First-principles data

crystal  symmetry  functional  remark  formation energy [eV/atom]
Sr2MgIn3  Cm  optB88-vdW  doubtful: it includes the strain energy of another functional's geometry  -0.5